{"compound": "pair of bare Mo(110) and, as its reference, amorphous SiO2 with 4.1 OH/nm²", "system": "initial uptake of MoO2Br2 with no inhibitor, gas-phase precursor at a pressure of 10 Pa", "method": "transition-state theory on r2SCAN+rVV10 (no better than guessing on published processes)", "remark": "this method missed its lab check on sticking probabilities; first steps on ideal surfaces, not a film's selectivity; one patch of a glass that a learned potential made; the limits are for a further step that takes 1 s or no time; the slab has a lower form; this approach missed its lab check on selectivity; uptake on Mo(110) may be too high", "lower limit of log_10[R_uptake(Mo(110))/R_uptake(SiO2)] at 250 °C": 2.2, "lower limit of log_10[R_uptake(Mo(110))/R_uptake(SiO2)] at 400 °C": 2.8, "lower limit of log_10[R_uptake(Mo(110))/R_uptake(SiO2)] at 550 °C": 3.2, "log10(uptake rate on Mo(110) / uptake rate on SiO2) at 250 °C, upper limit": 4.6, "log10(uptake rate on Mo(110) / uptake rate on SiO2) at 400 °C, upper limit": 4.7, "log10(uptake rate on Mo(110) / uptake rate on SiO2) at 550 °C, upper limit": 4.7}